Simulation summary

When gaseous S(OH)(OiPr) (name: hydroxo(isopropoxo)sulfur) is calculated with CCSD(T)//ωB97X-D3(BJ) (remark: not checked against measurements), the ionization energy without geometry relaxation is 8.81 eV, the adiabatic IP is 8.19 eV, the electron affinity (adiabatic, anion rearranged) is 1.24 eV and the vertical photodetachment energy of the anion in its rearranged form is 2.10 eV.

When atomic F adsorbed on fluorinated rutile TiO2(110), with 5.2 terminal F and 5.2 bridging F per nm² (adsorbate density 0.87 nm^-2) is calculated with r2SCAN+rVV10 (remark: the surface is metastable, as it has a lower form; a bond of the surface opens), the sum of the net atomic Bader charges over the adsorbate is -0.56 e, the vacuum energy level shift on adsorption is -0.28 eV and the size of the Hirshfeld-partitioned spin moment on the adsorbed species is 0.00 μ_B.

When the gas-phase protolysis Ir(acac)(CO)2 + HI → IrI(CO)2 + Hacac (Hacac: acetylacetone (enol), acac: acetylacetonate) is calculated with r2SCAN-D4//ωB97X-D3(BJ) (remark: the same calculation in ωB97M-V missed its lab check on activation energies; the saddle lies below the separated products), the activation enthalpy at 298 K relative to the separated reactants on the singlet surface is 48.2 kJ mol⁻¹.

We ran r2SCAN+rVV10 on one CO2 molecule in amorphous SiOCN (hydrogen content 11 at.%, cell composition Si$_{40}$O$_{40}$N$_{18}$C$_{10}$H$_{14}$) (at one cell's bottleneck, in a ring of 8 Si, 1 C, 1 N and 6 O atoms, centred 1.93 Å from the nearest atom of the undisturbed glass, closest contact O to O 2.40 Å) (remark: the glass is a bond-switching model; for the intact gas, which may also react with the glass) and found that its hop length is 4.2 angstrom, its greatest start-to-end displacement of an atom of the glass matrix in the activated hop is 1.3 angstrom, its diffusion barrier of that individual hop from its less stable site, with coarser settings is 0.24 eV and its saddle-point energy of that single hop relative to its lower-energy endpoint (lower-precision settings) is 2.15 eV.

When gaseous GaCl(NH2)2 (name: diamidochlorogallium) is calculated with ωB97M-V without VV10//ωB97X-D3(BJ), the dipole moment is 2.76 D.

We ran transition-state theory on r2SCAN+rVV10 on aniline adsorbed on NH$_2$/OH/NH-terminated amorphous Si$_2$N$_2$O (1.7, 3.4 and 3.4 groups/nm², respectively) (cell footprint 1.18 nm², gas pressure set to 10 Pa) (remark: not checked against measurements; one patch of a glass that a learned potential made; the slab has a lower form) and found that its log10(θ) at adsorption-desorption equilibrium for the intact molecule, 250 °C, reactions ignored is -5.8.

We ran DFT-LDA on a 5-layer stack of MoS2 in AbA BcB AbA CaC AcA stacking (sites lettered from the bottom, anions in capitals) (remark: not checked against measurements) and found that its atom-averaged electrostatic potential of layer 2 minus that of layer 1 (counting from the bottom) is -65.9 mV, its atom-averaged electrostatic potential of layer 3 minus that of layer 2 (counting from the bottom) is 80.3 mV, its atom-averaged electrostatic potential of layer 4 minus that of layer 3 (counting from the bottom) is 80.6 mV and its atom-averaged electrostatic potential of layer 5 minus that of layer 4 (counting from the bottom) is -13.6 mV.

When the complex formation equilibrium C$_3$H$_4$O$_4$ + [TiO(H$_2$O)$_5$]²⁺ ⇌ [TiO(C$_3$H$_4$O$_4$)(H$_2$O)$_4$]²⁺ + H$_2$O in aqueous medium (ligand, in any protonation state: malonate) is calculated with DLPNO-CCSD(T)/CBS//B3LYP-D4 plus ωB97M-V/SMD solvation with no outer waters (remark: not checked against measurements, and ωB97M-V/SMD's mean absolute error on binding constants is 8.1 log units), the log10 equilibrium constant (25 °C) is -4.1.

When the wet-etch reaction in which aqueous OH⁻ breaks the Si-Si bond of silicon modeled as a Si(SiH$_3$)$_2$F-SiH$_3$ cluster (associative pathway, 3 additional explicit waters, etchant concentration 1 mol/L) is calculated with PBE0-D3(BJ)/SMD//B3LYP-D4 (remark: this method missed its lab check; rough, as its top isn't a saddle), the overall free-energy barrier ΔG‡ (25 °C, largest climb from the reactants or any earlier minimum) is 24.2 kJ mol⁻¹ and the log10 of the Eyring rate constant per bond (s⁻¹) at 25 °C and 1 M etchant is 8.5.

When thallium interstitial in methylated silica glass (SiCOH) with two methyls per three silicon atoms (charge state +2, E$_F$ at midgap, averaged over the lowest-energy site of each cell) is calculated with r2SCAN meta-GGA (remark: not checked against measurements; the glass is a bond-switching model; charge or spin leaves the guest in some cells), the solution energy with respect to elemental bulk Tl is 4.57 eV and the formation energy with μ_Tl set to the energy of an isolated Tl atom is 2.49 eV.

When SiH$_3$N(CH$_3$)$_2$ on (131)-oriented C54 TiSi$_2$ with a mixed Si/Ti terminating layer (crystal axes chosen so that a < b < c) is calculated with rev-vdW-DF2 (remark: this method missed its lab check; some starts fell apart, so it may be short-lived), the adsorption energy, with more negative values meaning stronger binding is -1.84 eV and the E$_{form}$ using CH$_4$, NH$_3$, SiH$_4$ and H$_2$ gases as references is -0.22 eV.

We ran transition-state theory on PBEsol with r2SCAN+rVV10's prefactor on Pt/Pt(100), single adatom (remark: the same calculation in r2SCAN+rVV10 missed its lab check on barriers; the prefactor is assumed, and may be tenfold off) and found that its site-exchange rate per path with a top-layer atom, 25 °C is 36000 s⁻¹, its site-exchange rate per path with a top-layer atom, 100 °C is 1.3e+06 s⁻¹, its site-exchange rate per path with a top-layer atom, 250 °C is 7.9e+07 s⁻¹ and its site-exchange rate per path with a top-layer atom, 400 °C is 7.7e+08 s⁻¹.

We ran r2SCAN+rVV10 on polar orthorhombic (Pca21) HfO2 with Gd on 3.12% of the cation sites, Sc on 3.12% of the cation sites and compensating vacancies on 1.56% of the O sites (stress-free, one quasi-random Hf30GdScO63 cell) and found that its average Born effective charge of Gd is 4.03 e, its average Born effective charge of Hf is 5.17 e, its average Born effective charge of Sc is 3.81 e and its average Born effective charge of O is -2.59 e.

When the removal of one surface atom as CuCl2(g) on bare Cu(110) following chlorine adsorption, 8.4 × 10¹⁴ cm⁻² Cl added (surface unit cell of 0.72 nm²) is calculated with r2SCAN+rVV10 (remark: not checked against measurements; an upper bound), the minimum removal energy over the sites sampled, any ligands coming from the surface is 3.77 eV.

We ran harmonic transition-state theory on RPBE//rev-vdW-DF2 on SiH$_2$N(CH$_3$)$_2$* → SiHN(CH$_3$)$_2$* + H* on the Si-terminated (10$\bar{1}$1) surface of hexagonal MoSi$_2$ (remark: the surface itself rearranges) and found that its log10(k$_1$/s⁻¹), forward step, T = 200 °C is 13.0, its log10(k$_1$/s⁻¹), forward step, T = 300 °C is 13.1, its log10(k$_1$/s⁻¹), forward step, T = 400 °C is 13.1 and its log10(k$_{rev}$/s⁻¹) at 300 °C, per site at unit coverages is 8.6.

When an In atom (neighbours O at 2.00, 2.01, 2.13, 2.14 and 2.55 Å; nearest metal Ga at 3.24 Å; 3.0 Å from the defect) at an O vacancy (charge +2; the missing O was bonded to 4 In; nearest metals In at 2.3 Å, In at 2.3 Å, In at 2.5 Å, In at 3.0 Å and In at 3.2 Å) in amorphous In-Ga oxide (In:Ga = 3:1) is calculated with HSE06 on r2SCAN geometries (remark: such values missed their lab check, which had only other elements; a learned potential made the glass; includes a lasting rearrangement of the glass), the ¹¹⁵In NQCC (C_Q) is -436 MHz and the asymmetry parameter η of the electric field gradient tensor is 0.37.